Simulation summary

## Ba2MgUO6 (Fm-3m), point defect N_{O}, 1 of 18 replaced
HSE06 hybrid DFT results
remark: doubtful: it includes the strain energy of another functional's geometry
energy of substitution: 5.66 eV

## Mg3In (P63/mmc), point defect Ge_{In}, 1 of 12 replaced
r2SCAN meta-GGA results
remark: doubtful
energy of substitution: 0.24 eV

## Sr3Pt7Au2 (C2/m), Cd substituting for Au, 1 in 6
MACE-MPA-0 (machine-learned potential) results
energy of substitution: -0.17 eV

## BaCoSO (P21/m), Sr substituting for Ba, 1 in 8
BEEF-vdW results
remark: doubtful: it includes the strain energy of another functional's geometry
energy of substitution: 0.15 eV

## L12 TiPt3, point defect Ir_{Pt}, 1 of 24 replaced
MACE-MPA-0 (machine-learned potential) results
energy of substitution: 0.10 eV

## HfW2C2 (R-3m), point defect Si_{C}, 1 of 14 replaced
r2SCAN meta-GGA results
energy of substitution: 2.77 eV

## Y6PdCu5 (Cmmm), Mn substituting for Cu (site 2 of 3), 1 in 15
r2SCAN meta-GGA results
energy of substitution: 0.69 eV

## HfW2MoSi8 (Fmmm), Ge substituting for Si (next to 1 Mo, 5 Si and 4 W), 1 in 16
r2SCAN meta-GGA results
energy of substitution: 0.63 eV

## CaHf3Pd12 (P4/mmm), point defect Zr_{Hf} (site 1 of 2), 1 of 6 replaced
r2SCAN meta-GGA results
energy of substitution: 0.14 eV

## SrRuSn3 (I4mm), Pb substituting for Sn (6-fold site), 1 in 15
MS-PBEl results
remark: doubtful: it includes the strain energy of another functional's geometry
energy of substitution: 0.52 eV

## Ga4SnSb2Te (I-42m), point defect Cl_{Te}, 1 of 4 replaced
GGA-PBEsol results
remark: doubtful
energy of substitution: 0.37 eV

## MgYAg6 (C2/m), Hf substituting for Y, 1 in 4
r2SCAN meta-GGA results
energy of substitution: 0.99 eV

## Ga2NAs (Pm), C substituting for N (site 3 of 3), 1 in 6
SCAN+rVV10 results
remark: doubtful: it includes the strain energy of another functional's geometry
energy of substitution: 1.39 eV

## In3Ga5TeSe7 (P3m1), point defect Al_{Ga} (site 3 of 5), 1 of 15 replaced
DFT-LDA results
remark: doubtful: it includes the strain energy of another functional's geometry
energy of substitution: -0.37 eV

## HfTi5C3 (C2/m), point defect Sc_{Hf}, 1 of 4 replaced
PET-MAD-S 1.6 (machine-learned potential) results
energy of substitution: 0.37 eV

## 4H-carborundum, point defect Pb_{Si} (site 1 of 2), 1 of 36 replaced
PET-OMat-S (machine-learned potential) results
energy of substitution: 4.91 eV

## Sr3Pt4Ge2 (C2/m), point defect K_{Sr} (12-fold site), 1 of 9 replaced
GGA-PBEsol results
energy of substitution: 1.86 eV

## calcium iridate (P6322), point defect Ga_{Ir}, 1 of 6 replaced
r2SCAN meta-GGA results
energy of substitution: -2.53 eV

## InAl5N5As (P3m1), point defect Pb_{In}, 1 of 4 replaced
PET-MAD-S 1.6 (machine-learned potential) results
energy of substitution: 1.98 eV

## Sc8Si3Te4Se (R-3m), point defect Bi_{Sc} (next to 3 Si and 3 Te), 1 of 16 replaced
r2SCAN meta-GGA results
energy of substitution: 2.94 eV

## Sc3Cu4Sn2 (P31m), point defect Pt_{Cu} (9-fold site), 1 of 12 replaced
r2SCAN+rVV10 results
energy of substitution: -1.46 eV

## Ti2InS (R-3m), Zr substituting for Ti, 1 in 14
GGA-PBEsol results
energy of substitution: -0.19 eV

## In3Ga5P2As6 (P1), point defect Pb_{Ga} (site 1 of 5), 1 of 10 replaced
r2SCAN meta-GGA results
remark: doubtful
energy of substitution: 1.51 eV

## HfTiV2Ge2 (I4mm), point defect Ta_{V}, 1 of 10 replaced
SevenNet-0 (machine-learned potential) results
energy of substitution: 0.18 eV